First-principles data

r²SCAN ΔSCF run on InGaZnO₄ quenched into the amorphous state at 270 K ps⁻¹, Zn atom (neighbours O at 1.99, 2.00, 2.05 and 2.05 Å; nearest metal Zn at 2.94 Å), defect-free, quenched sample 4 (remark: not checked against measurements; a learned potential made the glass) finished: Zn 2p core-level shift (CLS) from the mean Zn binding energy in the pristine film = 0.10 eV